Calculated properties

Within rev-vdW-DF2, the elementary step CH3CH2OH* → CH2CH2OH* + H* on CH3-covered Ru(0001) with 5.9 preadsorbed CH3 per nm² (1.02 nm² of surface per periodic cell) is found to have a C-H distance in the transition state (breaking bond) of 1.50 Å, a magnitude of the transition state's imaginary frequency (rigid slab) of 927 cm-1, a net Bader charge on the adsorbate in the transition state of -0.16 e and a zero-point correction to the forward barrier of -0.14 eV.

Within rev-vdW-DF2, the surface reaction Rh(MeNC(Me)NMe)(CO)2(a) → Rh(CH3NC(CH3)NCH2)(CO)2(a) + H(a) on Rh(111) with a preadsorbed O density of 10.2 nm⁻² (1.57 nm² cell, Me-amd: N,N'-dimethylacetamidinate) is found to have a C-H distance in the transition state (breaking bond) of 1.55 Å, a magnitude of the transition state's imaginary frequency (rigid slab) of 647 cm-1, a net Bader charge on the adsorbate in the transition state of 0.70 e and a zero-point correction to the forward barrier of -0.17 eV.

the surface reaction CHC(CF3)O(ads) + O(ads) → CC(CF3)O(ads) + OH(ads) on Ir(100) was studied in rev-vdW-DF2, where its C-H distance in the transition state (breaking bond) equals 1.41 Å, its H-O distance in the transition state (forming bond) equals 1.19 Å, its magnitude of the transition state's imaginary frequency (rigid slab) equals 1289 cm-1, its net Bader charge on the adsorbate in the transition state equals -1.35 e and its zero-point correction to the forward barrier equals -0.14 eV.